Calculated properties

Q: What does scalar-relativistic PBE0 give for a neutral Mn atom interacting with a neutral Ni atom in vacuum (head-on impact, CM-frame energies, lowest electronic state obtained) (remark: not checked against measurements)?
A: The minimum internuclear distance at a collision energy of 1 eV is 1.709 Å, the minimum internuclear distance at a collision energy of 3 eV is 1.580 Å, the minimum internuclear distance at a collision energy of 10 eV is 1.380 Å, the minimum internuclear distance at a collision energy of 30 eV is 1.158 Å, the minimum internuclear distance at a collision energy of 100 eV is 0.919 Å and the minimum internuclear distance at a collision energy of 300 eV is 0.711 Å.

Q: What does r2SCAN+rVV10 give for O on B's site beside an adatom of H in free-standing monolayer h-BN (remark: the electrons may not be bound; such values missed their lab check)?
A: The (2-/1-) CTL above the VBM is 5.88 eV and the defect level ε(-1/-2) with respect to the vacuum level is -0.17 eV.

Q: What does CCSD(T)//PBE0-D3(BJ) give for the gas-phase reaction Ni(CO)3(PH3) → Ni(CO)3 + PH3 (remark: the program warned about an electronic state)?
A: The bond dissociation enthalpy at 298 K is 105.7 kJ/mol.

Q: What does harmonic transition-state theory on r2SCAN+rVV10//rev-vdW-DF2 give for the reaction Rh(cyclo[CCH2CH2CHCHCH2CH2CH])(EtCp)* → Rh(EtCp)* + cyclo[CCH2CH2CHCHCH2CH2CH]* on Rh(211) (remark: the same calculation in rev-vdW-DF2 missed its lab check on barriers; the saddle is mainly another motion than the bond's breaking; the slab's lower magnetic state isn't used)?
A: The log10 of the forward rate coefficient in s⁻¹ at 200 °C is 10.2, the log10 of the forward rate coefficient in s⁻¹ at 300 °C is 10.6, the log10 of the forward rate coefficient in s⁻¹ at 400 °C is 10.9 and the 300 °C reverse rate constant per site at unit coverages, log10(k/s⁻¹) is -3.5.

Task: estimate the B2GP-PLYP-D3(BJ)//ωB97X-D3(BJ) result for the vapor-phase elimination of atomic F from MgFCl to give MgCl (remark: not checked against measurements).
Answer: 0 K bond dissociation energy 5.91 eV

Q: What does HSE06+D3(BJ)//r2SCAN+rVV10 give for a 2-atom Mo cluster on α-cristobalite SiO2(101) with 4.9 NH2 per nm² (unreacted with the surface) (remark: the same calculation in r2SCAN+rVV10 missed its lab check; may include a change of the surface itself; the surface is metastable, as it has a lower form)?
A: The energy of the heaped or upright form less the flat-lying form is -0.19 eV.

Q: What does PBEsol ΔSCF on r2SCAN geometries give for H_{i}–Sn_{Ga} in α-gallium nitride (charge 0, atom: N with 3 Ga at 1.96 to 1.97 Å and 1 Sn at 2.11 Å, 2.1 Å from the defect) (remark: such values missed their lab check)?
A: The N 1s core-level binding energy shift from the defect-free crystal is 0.18 eV.

Task: estimate the DFT (r2SCAN) result for B at the Σ5 (310)[001] symmetric tilt grain boundary in fcc Cu (substituting for Cu 1.1 Å from the boundary plane, one solute atom per 0.81 nm²) (remark: this method missed its lab check).
Answer: solute trapping energy relative to an interstitial site in bulk Cu, negative if trapped -0.79 eV

Q: What does LAK + Landauer transport give for Mo substituting for Ru at the Σ3 (112)[1-10] symmetric tilt grain boundary in CsCl-type RuAl (1.15 solute atoms per nm²) (remark: the same calculation in r2SCAN missed its lab check on pure metals' clean boundaries; may not be converged)?
A: The change in specific resistance relative to the clean grain boundary is 0.152 fΩ m², the AR is 0.849 fΩ m², the average probability of electron reflection is 53.7 % and the specific Landauer conductance (per unit area) is 0.6320 ×10¹⁵ S/m².

Q: What does hybrid DFT (HSE06) give for Os on Ga's site in InGaZnO4 (P2/m) (Ga and Zn ordered in rows, charge +2, spin 1/2, about Cs symmetry, nucleus: O with 1 Ga at 1.93 Å, 2 Zn at 2.05 Å and 1 Os at 2.06 Å, 2.06 Å from the atom with the most spin)?
A: The a_iso(¹⁷O) is 2.29 MHz, the electron–nuclear dipolar coupling constant T for ¹⁷O (A∥ = A_iso + 2T) is -3.63 MHz, the ¹⁷O C_Q is -2.26 MHz, the asymmetry of the EFG tensor is 0.51, the Voronoi spin population of the atom is 0.021 electrons and the N_p↑ − N_p↓ in the atom's PAW sphere is 0.007 electrons.

Task: estimate the ωB97M-V/SMD//B3LYP-D4 result for water-induced Ge–Sn bond scission in aqueous Ge(OH)3-SnH3 (a molecular model of GeSn) (model with 3 extra explicit waters, reacting associatively in pure water) (remark: this method missed its lab check).
Answer: G(reactant complex) − G(separated reactants) at 25 °C 16.6 kJ/mol, relative Gibbs energy of intermediate 1 (adduct, 25 °C, separated reactants = 0) 94.9 kJ/mol, ΔG(isolated reactants → transition state 2) for cleavage of the Ge–Sn bond at 25 °C 129.9 kJ/mol, G_rel of intermediate 2 after bond scission and attachment of a new group to the center (25 °C, reference: separated reactants) 126.0 kJ/mol, ΔG‡ for H transfer via TS3 measured from the separated reactants at 25 °C 136.9 kJ/mol and relative free energy of the product complex (PC) at 25 °C, with the sum of the isolated reactants set to zero 31.2 kJ/mol

Task: estimate the rev-vdW-DF2 result for Ir(EtCp)(CO)2 adsorbed on Ir(111) (remark: this method missed its lab check on binding energies).
Answer: adsorption Gibbs free energy ΔG_ads(T, p) at T = 200 °C and p = 10 Pa, harmonic approximation -2.16 eV, adsorption Gibbs free energy ΔG_ads(T, p) at T = 300 °C and p = 10 Pa, harmonic approximation -1.84 eV and adsorption Gibbs free energy ΔG_ads(T, p) at T = 400 °C and p = 10 Pa, harmonic approximation -1.53 eV

Task: estimate the r2SCAN ΔSCF on r2SCAN+rVV10 geometries result for a surface O atom (bonded to H and Zn, and to C of the adsorbate; donating an H bond to O; 0.6 Å above the adsorbate-free surface's top heavy atom) beside intact adsorbed acetic acid on hydroxylated (0001) surface of wurtzite ZnO with 5.6 bridging OH groups per nm² (at a coverage of 0.92/nm²) (remark: the slab has an unscreened polarization field; at best metastable, as a reacted form is lower; a bond of the surface opens).
Answer: final-state component of the O 1s CLS (referenced to the substrate line) 1.16 eV

Task: estimate the harmonic transition-state theory on optB88-vdW//rev-vdW-DF2 result for the TiCl4* + AlH3* → AlH3Cl* + TiCl3* step on the (110) surface of Al3Ti with Al termination (remark: the same calculation in rev-vdW-DF2 missed its lab check on barriers).
Answer: log10(k_f/s⁻¹) at 200 °C, per site at unit coverages 5.8, log10(k_f/s⁻¹) at 300 °C, per site at unit coverages 7.0, log10(k_f/s⁻¹) at 400 °C, per site at unit coverages 7.8 and 300 °C reverse rate constant per site at unit coverages, log10(k/s⁻¹) 8.5

Q: What does HSE06 on r2SCAN geometries give for a Ga atom (neighbours O at 1.86, 1.87, 2.00 and 2.09 Å; nearest metal Ga at 3.01 Å; 1.81 Å from the defect) with the most spin in its sphere at an O vacancy (charge +1; the missing O was bonded to 3 Ga; nearest metals Ga at 1.8 Å, Ga at 2.0 Å, Ga at 2.2 Å, Ga at 3.1 Å and Zn at 3.1 Å) in amorphous InGaZnO_x (In/Ga/Zn molar ratio 1/4/1) (remark: not checked against measurements; a learned potential made the glass; it may ionize in a larger cell; this method's Ga and In couplings were 30 to 70% too small in two measured radicals; the isotropic part lacks core polarization; this form is never the stable one in HSE06)?
A: The isotropic average Tr(A)/3 of the ⁶⁹Ga hyperfine tensor is 2403 MHz, the principal value of A(⁶⁹Ga) with the smallest magnitude is 2351 MHz, the intermediate-magnitude principal component of the gallium-69 hyperfine interaction is 2354 MHz and the largest-magnitude principal value of the ⁶⁹Ga hyperfine tensor is 2504 MHz.

Q: What does HISS give for N on O's site in amorphous In-Zn oxide (In:Zn = 1:1) (Fermi level at the conduction band minimum, against ½N2 and ½O2) (remark: a learned potential made the glass; not checked against measurements, and a related check on crystals missed; a single hole may be bound too weakly)?
A: The formation energy standard deviation among defect sites, charge 0 is 0.29 eV.